ZnPtTi4 in Cmmm, at the lattice parameters of Hf4PtZn; PET-OMAD-S (machine-learned potential) (remark: without LO-TO splitting); top optical phonon 228 cm⁻¹